Calculated properties

compound; functional; activation energy from the adsorbed reactant [eV]
surface reaction CH3CH(a) → CH2CH(a) + H(a) on the Si termination of hexagonal MoSi2(10-11); RPBE//rev-vdW-DF2; 1.21